crystal, system, theory, remark, net number of unpaired spins (1.6 Å apart)
free pair of neutral beryllium and niobium atoms, "lowest electronic state found, spin-unrestricted", scalar-relativistic LDA, unlike r2SCAN's, 1